Task: estimate the PBE0-D4//rev-vdW-DF2 result for gaseous V2F10 in the saturated vapor over solid VF5 (chain structure, space group Pnma, 8 formula units per primitive cell) (remark: the same calculation in rev-vdW-DF2 missed its lab check on differences between like compounds; melting and decomposition are ignored).
Answer: mole fraction in the saturated vapor at a total pressure of 1 Torr 3.4e-08